Calculated properties

| formula | system | method | remark | result |
|---|---|---|---|---|
| gaseous GeCl3(OSiH3) | name: trichloro(siloxy)germane | binary-encounter-Bethe (BEB) theory on G0W0 levels//ωB97X-D3(BJ) | this method missed its lab check | peak total electron-impact ionization cross section 18.1 Å² |
| gaseous WOBr | name: bromooxotungsten | binary-encounter-Bethe (BEB) theory on G0W0 levels//ωB97X-D3(BJ) | not checked against measurements | peak total electron-impact ionization cross section 11.0 Å²; electron energy at the peak of the ionization cross section 69 eV |
| gaseous GeMeI2 | name: diiodo(methyl)germanium | binary-encounter-Bethe (BEB) theory on Hartree-Fock orbitals with an ωB97M-V threshold | this method missed its lab check | peak total electron-impact ionization cross section 16.8 Å² |
| gaseous GeCl2(SMe2) | name: dichloro(dimethyl sulfide)germanium | binary-encounter-Bethe (BEB) theory on Hartree-Fock orbitals with an ωB97M-V threshold | this method missed its lab check | peak total electron-impact ionization cross section 18.8 Å² |
| gaseous GaMe(NH3) | name: ammine(methyl)gallium | binary-encounter-Bethe (BEB) theory on Hartree-Fock orbitals with an ωB97M-V threshold | this method missed its lab check | peak total electron-impact ionization cross section 10.1 Å² |
| gaseous SiBr3 | name: tribromosilyl radical | binary-encounter-Bethe (BEB) theory on Hartree-Fock orbitals with an ωB97M-V threshold | this method missed its lab check | peak total electron-impact ionization cross section 14.4 Å² |
| gaseous La(NEtMe)2(OH) | name: bis(ethylmethylamido)(hydroxo)lanthanum | binary-encounter-Bethe (BEB) theory on G0W0 levels//ωB97X-D3(BJ) | not checked against measurements | peak total electron-impact ionization cross section 32.7 Å²; electron energy at the peak of the ionization cross section 72 eV |
| gaseous GeH2(iBu) | name: dihydrido(isobutyl)germanium | binary-encounter-Bethe (BEB) theory on G0W0 levels//ωB97X-D3(BJ) | this method missed its lab check | peak total electron-impact ionization cross section 16.5 Å² |
| gaseous MoF5(OH) | name: pentafluoro(hydroxo)molybdenum | binary-encounter-Bethe (BEB) theory on G0W0 levels//ωB97X-D3(BJ) | not checked against measurements | peak total electron-impact ionization cross section 11.8 Å²; electron energy at the peak of the ionization cross section 114 eV |
| gaseous SiCl3(OtBu) | name: (tert-butoxy)trichlorosilane | binary-encounter-Bethe (BEB) theory on G0W0 levels//ωB97X-D3(BJ) | this method missed its lab check | peak total electron-impact ionization cross section 25.2 Å² |
| gaseous AsF5 | name: arsenic pentafluoride | binary-encounter-Bethe (BEB) theory on Hartree-Fock orbitals with an ωB97M-V threshold | this method missed its lab check; its ionization threshold is unsure | peak total electron-impact ionization cross section 7.05 Å² |
| gaseous BCl(OiPr) | name: chloro(isopropoxo)boron | binary-encounter-Bethe (BEB) theory on G0W0 levels//ωB97X-D3(BJ) | this method missed its lab check | peak total electron-impact ionization cross section 15.2 Å² |
| gaseous SO2(OH) | name: hydroxodioxosulfur | binary-encounter-Bethe (BEB) theory on Hartree-Fock orbitals with an ωB97M-V threshold | this method missed its lab check | peak total electron-impact ionization cross section 6.42 Å² |
| gaseous Ti(NMe2)3(OSiH3) | name: tris(dimethylamido)(siloxo)titanium | binary-encounter-Bethe (BEB) theory on Hartree-Fock orbitals with an ωB97M-V threshold | not checked against measurements | peak total electron-impact ionization cross section 32.0 Å²; electron energy at the peak of the ionization cross section 76 eV |
| gaseous CdI | name: cadmium monoiodide | binary-encounter-Bethe (BEB) theory on G0W0 levels//ωB97X-D3(BJ) | this method missed its lab check | peak total electron-impact ionization cross section 10.8 Å² |
| gaseous TeMeCl | name: chloro(methyl)tellurium | binary-encounter-Bethe (BEB) theory on G0W0 levels//ωB97X-D3(BJ) | this method missed its lab check | peak total electron-impact ionization cross section 12.3 Å² |
| gaseous Mg(EtCp)F | name: (ethylcyclopentadienyl)fluoromagnesium | binary-encounter-Bethe (BEB) theory on G0W0 levels//ωB97X-D3(BJ) | this method missed its lab check | peak total electron-impact ionization cross section 20.6 Å² |
| gaseous SbCl2(NHtBu) | name: (tert-butylamido)dichloroantimony | binary-encounter-Bethe (BEB) theory on Hartree-Fock orbitals with an ωB97M-V threshold | this method missed its lab check | peak total electron-impact ionization cross section 22.5 Å² |
| gaseous NCl | name: nitrogen monochloride | binary-encounter-Bethe (BEB) theory on Hartree-Fock orbitals with an ωB97M-V threshold | this method missed its lab check | peak total electron-impact ionization cross section 4.55 Å² |
| gaseous RuF4 | name: ruthenium tetrafluoride | binary-encounter-Bethe (BEB) theory on G0W0 levels//ωB97X-D3(BJ) | not checked against measurements | peak total electron-impact ionization cross section 9.33 Å²; electron energy at the peak of the ionization cross section 113 eV |
| gaseous GeCl2(PMe3) | name: dichloro(trimethylphosphine)germanium | binary-encounter-Bethe (BEB) theory on Hartree-Fock orbitals with an ωB97M-V threshold | this method missed its lab check | peak total electron-impact ionization cross section 21.8 Å² |
| gaseous Bi(SiH3)2 | name: bis(silyl)bismuth | binary-encounter-Bethe (BEB) theory on Hartree-Fock orbitals with an ωB97M-V threshold | this method missed its lab check | peak total electron-impact ionization cross section 14.4 Å² |
| gaseous Ti(NH2)3(NMe2) | name: triamido(dimethylamido)titanium | binary-encounter-Bethe (BEB) theory on G0W0 levels//ωB97X-D3(BJ) | not checked against measurements | peak total electron-impact ionization cross section 22.2 Å²; electron energy at the peak of the ionization cross section 74 eV |
| gaseous B(CH2tBu)Cl2 | name: dichloro(neopentyl)borane | binary-encounter-Bethe (BEB) theory on Hartree-Fock orbitals with an ωB97M-V threshold | this method missed its lab check | peak total electron-impact ionization cross section 20.4 Å² |
| gaseous SiBr4 | name: silicon tetrabromide | binary-encounter-Bethe (BEB) theory on G0W0 levels//ωB97X-D3(BJ) | this method missed its lab check | peak total electron-impact ionization cross section 19.4 Å² |
| gaseous BCl(PH3) | name: chloro(phosphine)boron | binary-encounter-Bethe (BEB) theory on G0W0 levels//ωB97X-D3(BJ) | this method missed its lab check; a ground state's spin is unsure | peak total electron-impact ionization cross section 10.7 Å² |
| gaseous ZrCpF3 | name: (cyclopentadienyl)trifluorozirconium | binary-encounter-Bethe (BEB) theory on G0W0 levels//ωB97X-D3(BJ) | not checked against measurements | peak total electron-impact ionization cross section 18.2 Å²; electron energy at the peak of the ionization cross section 89 eV |
| gaseous GeMeCl3 | name: trichloro(methyl)germane | binary-encounter-Bethe (BEB) theory on G0W0 levels//ωB97X-D3(BJ) | this method missed its lab check | peak total electron-impact ionization cross section 16.2 Å² |
| gaseous IrH(chd) | name: (1,3-cyclohexadiene)hydridoiridium | binary-encounter-Bethe (BEB) theory on G0W0 levels//ωB97X-D3(BJ) | not checked against measurements | peak total electron-impact ionization cross section 24.1 Å²; electron energy at the peak of the ionization cross section 69 eV |
| gaseous Y(NH2)(OiPr)2 | name: amidodiisopropoxoyttrium | binary-encounter-Bethe (BEB) theory on G0W0 levels//ωB97X-D3(BJ) | not checked against measurements | peak total electron-impact ionization cross section 29.4 Å²; electron energy at the peak of the ionization cross section 76 eV |
| gaseous SbCl3(PH3) | name: trichloro(phosphine)antimony | binary-encounter-Bethe (BEB) theory on Hartree-Fock orbitals with an ωB97M-V threshold | this method missed its lab check | peak total electron-impact ionization cross section 17.9 Å² |
| gaseous AlMe2(OSiH3) | name: dimethyl(siloxo)aluminium | binary-encounter-Bethe (BEB) theory on Hartree-Fock orbitals with an ωB97M-V threshold | this method missed its lab check | peak total electron-impact ionization cross section 13.9 Å² |